[r²SCAN] Mg2SnGeSe6 [R3]: minimum optical phonon frequency ω_min at the Γ point (imaginary modes negative) = 69.46 cm-1
[r²SCAN] LaSeO3Cl [P21/m]: minimum optical phonon frequency ω_min at the Γ point (imaginary modes negative) = 36.30 cm-1
[r²SCAN] CsK2Sb [Fm-3m]: minimum optical phonon frequency ω_min at the Γ point (imaginary modes negative) = 52.58 cm-1, Tr(κL)/3 at 300 K = 0.466 W/mK, Tr(κL)/3 at 300 K with zero isotopic mass variance = 0.467 W/mK
[PET-OMAD-S (machine-learned potential)] SnIr3Ti3Li3Si2 [Imm2], +1.5% (100) biaxial strain: minimum optical phonon frequency ω_min at the Γ point (imaginary modes negative) = 84.47 cm-1
[r2SCAN+rVV10] RuZrCl6 [P31m]: minimum optical phonon frequency ω_min at the Γ point (imaginary modes negative) = 61.07 cm-1
[r²SCAN] Cr4TaTi [F-43m]: minimum optical phonon frequency ω_min at the Γ point (imaginary modes negative) = 178.6 cm-1
[r²SCAN] Pd2Ta [Immm], -1.5% (100) biaxial strain: minimum optical phonon frequency ω_min at the Γ point (imaginary modes negative) = 121.9 cm-1
[r2SCAN+D4] Rb4TeSe [P4/mmm]: minimum optical phonon frequency ω_min at the Γ point (imaginary modes negative) = 49.92 cm-1, average electronic part of the relative permittivity = 3.167, mean long-wavelength refractive index = 1.780, birefringence (ne − no) = 0.003
[GGA-PBEsol] Rb2H2Te [C2/c], -0.8% (100) biaxial strain: minimum optical phonon frequency ω_min at the Γ point (imaginary modes negative) = -103.6 cm-1, average electronic part of the relative permittivity = 3.667, mean long-wavelength refractive index = 1.915
[PET-MAD-S 1.6 (machine-learned potential)] Zn4STe3 [P3m1]: minimum optical phonon frequency ω_min at the Γ point (imaginary modes negative) = 37.79 cm-1, Tr(κL)/3 at 300 K = 7.867 W/mK, κL (⊥ c, 300 K) = 8.006 W/mK, κL,c(300 K) = 7.587 W/mK, Tr(κL)/3 at 300 K with zero isotopic mass variance = 8.080 W/mK
[r²SCAN] hexagonal NiCoP: minimum optical phonon frequency ω_min at the Γ point (imaginary modes negative) = 22.52 cm-1
[HSE06] Ag3Zn2Al [Cmmm]: minimum optical phonon frequency ω_min at the Γ point (imaginary modes negative) = 36.45 cm-1
[GGA-PBEsol] Zn3Mg3S2Te4 [P3m1], fixed Cd3Zn3S2Te4 cell: minimum optical phonon frequency ω_min at the Γ point (imaginary modes negative) = 23.71 cm-1
[PET-OMAD-S (machine-learned potential)] CaBa2SbBr2Cl [P4/mmm]: minimum optical phonon frequency ω_min at the Γ point (imaginary modes negative) = -60.13 cm-1
[r²SCAN] Cd2Zn2S3Te [R3m], -3% biaxial strain in the (0001) plane: minimum optical phonon frequency ω_min at the Γ point (imaginary modes negative) = 19.64 cm-1
[GGA-PBEsol] TlSrLiCl6 [P312]: minimum optical phonon frequency ω_min at the Γ point (imaginary modes negative) = 11.68 cm-1, average electronic part of the relative permittivity = 3.477, mean long-wavelength refractive index = 1.865